r2SCAN gives PmZnSbO [P4/nmm] an electrons per atom (filled shells, Sb 5p) of 4.4, a band centre from the valence band top (filled shells, Sb 5p) of -2.82 eV, an electrons per atom (filled shells, O 2p) of 4.8 and a band centre from the valence band top (filled shells, O 2p) of -4.63 eV.

r2SCAN predicts that lutetium protactinium oxide (LuPaO₄) [P4/mmm] has an electrons per atom (filled shells, Lu 5d) of 1.1, a band centre from the valence band top (filled shells, Lu 5d) of -3.31 eV, an electrons per atom (filled shells, Lu 4f) of 14, a band centre from the valence band top (filled shells, Lu 4f) of -2.27 eV, an electrons per atom (filled shells, Pa 6d) of 1.5 and a band centre from the valence band top (filled shells, Pa 6d) of -3.97 eV.

r2SCAN+rVV10 predicts that cesium sodium thorium iodide (CsNaThI₆) [P3̄1c] has an electrons per atom (filled shells, Cs 5p) of 6.0, a band centre from the valence band top (filled shells, Cs 5p) of -6.98 eV, an electrons per atom (filled shells, Th 6d) of 2.2, an electrons per atom (filled shells, Th 5f) of 0.6, a band centre from the valence band top (filled shells, Th 5f) of -0.57 eV and an electrons per atom (filled shells, I 5p) of 5.4.

r2SCAN+rVV10 gives barium silver bismuth arsenide (BaAg₂BiAs) [P4/nmm] an electrons per atom (filled shells, Bi 6p) of 3.7, a band centre from the Fermi level (filled shells, Bi 6p) of -2.89 eV, an electrons per atom (filled shells, As 4s) of 1.8, a band centre from the Fermi level (filled shells, As 4s) of -10.80 eV, an electrons per atom (filled shells, As 4p) of 4.5 and a band centre from the Fermi level (filled shells, As 4p) of -2.52 eV.

r2SCAN+rVV10 gives KCuSeBr₆ [C2] an electrons per atom (filled shells, K 3p) of 6.0, a band centre from the valence band top (filled shells, K 3p) of -13.10 eV, an electrons per atom (filled shells, Cu 3d) of 9.7, a band centre from the valence band top (filled shells, Cu 3d) of -0.90 eV, an electrons per atom (filled shells, Se 4p) of 3.3 and an electrons per atom (filled shells, Br 4p) of 5.4.

r2SCAN gives the Ta-Nb-Ga compound Ta₂NbGa [P4/mmm] an electrons per atom (filled shells, Ga 4p) of 2.4 and a band centre from the Fermi level (filled shells, Ga 4p) of -3.02 eV.

r2SCAN gives the La-Ru-Ir compound La₄RuIr [C2/c] an electrons per atom (filled shells, Ir 5d) of 8.0 and a band centre from the Fermi level (filled shells, Ir 5d) of -2.83 eV.

r2SCAN gives barium gallium silicide (Ba₂Ga₇Si) [P4̄m2] an electrons per atom (filled shells, Si 3p) of 2.8 and a band centre from the Fermi level (filled shells, Si 3p) of -3.35 eV.

r2SCAN+rVV10 gives Rh₃TeBr₇ [P3m1] an electrons per atom (filled shells, Br 4p) of 5.2 and a band centre from the valence band top (filled shells, Br 4p) of -2.98 eV.

r2SCAN+U predicts that double perovskite La₂CoIrO₆ has an electrons per atom (filled shells, La 5d) of 1.1, a band centre from the valence band top (filled shells, La 5d) of -4.23 eV, an electrons per atom (filled shells, La 4f) of 0.2, a band centre from the valence band top (filled shells, La 4f) of -3.03 eV, an electrons per atom (filled shells, Co 3d) of 7.1 and a band centre from the valence band top (filled shells, Co 3d) of -3.55 eV.

r2SCAN+rVV10 gives C₇H₃FIN [P1̄] an electrons per atom (filled shells, I 5p) of 4.9, a band centre from the valence band top (filled shells, I 5p) of -1.37 eV, an electrons per atom (filled shells, F 2p) of 5.2 and a band centre from the valence band top (filled shells, F 2p) of -6.04 eV.

r2SCAN+U predicts that Tl3AgPu2O9 [P-3m1] has an electrons per atom (filled shells, Tl 6s) of 1.8, a band centre from the valence band top (filled shells, Tl 6s) of -2.58 eV, an electrons per atom (filled shells, Tl 6p) of 0.4, a band centre from the valence band top (filled shells, Tl 6p) of -3.17 eV, an electrons per atom (filled shells, Ag 4d) of 9.7 and a band centre from the valence band top (filled shells, Ag 4d) of -1.78 eV.

r2SCAN predicts that the Ni-Ir-Ga compound Ni₅Ir₄Ga₄ [I4/m] has an electrons per atom (filled shells, Ga 4p) of 2.4 and a band centre from the Fermi level (filled shells, Ga 4p) of -4.65 eV.

r2SCAN+rVV10 predicts that Y2SnSe4 [Fd-3m] has an electrons per atom (filled shells, Y 4d) of 1.7, an electrons per atom (filled shells, Sn 5s) of 1.9, a band centre from the valence band top (filled shells, Sn 5s) of -5.81 eV, an electrons per atom (filled shells, Sn 5p) of 1.6, an electrons per atom (filled shells, Se 4p) of 4.7 and a band centre from the valence band top (filled shells, Se 4p) of -2.78 eV.

r2SCAN+rVV10 predicts that francium silver magnesium sulfide (FrAgMgS₂) [Cmme] has an electrons per atom (filled shells, Ag 4d) of 9.8, a band centre from the valence band top (filled shells, Ag 4d) of -3.44 eV, an electrons per atom (filled shells, S 3p) of 5.3 and a band centre from the valence band top (filled shells, S 3p) of -1.94 eV.

r2SCAN gives lanthanum gold antimonide (La₅Au₂Sb) [I4/mcm] an electrons per atom (filled shells, Sb 5s) of 1.5, a band centre from the Fermi level (filled shells, Sb 5s) of -9.45 eV, an electrons per atom (filled shells, Sb 5p) of 3.7 and a band centre from the Fermi level (filled shells, Sb 5p) of -2.77 eV.